Calculated properties

PBEsol predicts that the (11-20) facet of Li3InGa [R3m, #160] (6.8 Å slab) has a WF of 3.91 eV.
rVV10 gives a sheet of HfZrS3Te [Cm] (2 layers) (remark: doubtful) a WF of 5.14 eV.
PBE gives the (110) facet of ordered Ta0.25Nb0.75 [Fm-3m, #225] (9.3 Å slab) a WF of 4.74 eV.
HSEsol predicts that the (100) facet of TiNbO4 [I-4m2, #119] (3.9 Å slab) (remark: doubtful: this k-mesh is coarse for a metal) has a WF of 3.86 eV.
PBE predicts that the (110) surface of ReTe2 [Pa-3] (4.6 Å film) has a WF of 4.32 eV.
PBEsol gives the (0001) surface of 4H-Cu [P63/mmc] (10.3 Å film) a WF of 4.92 eV. Measurements on Cu (Fm-3m) find a work function of 4.4 eV (solid, thermionic emission).
PBE gives the (001) facet of ordered CoGe0.5Si0.5 [P2_1, #4] (13.5 Å slab) a WF of 4.40 eV.
PBEsol gives the (11-20) facet of Ni2AsBi [P-6m2, #187] (5.7 Å slab) a WF of 4.53 eV.
r2SCAN+rVV10 predicts that the (11-20) facet of TaSnS2 [P6_3/mmc, #194] (6.6 Å slab) has a WF of 4.26 eV.
PBEsol gives the (10-10) surface of NiAs-type MnSb [P63/mmc] (3.5 Å film) a WF of 4.48 eV.
PBEsol gives the (11-20) facet of TaSiC2 [R3m, #160] (9.6 Å slab) a WF of 4.07 eV.
r²SCAN gives the (111) facet of IrAl3 [Pm-3m, #221] (6.7 Å slab) a WF of 4.53 eV.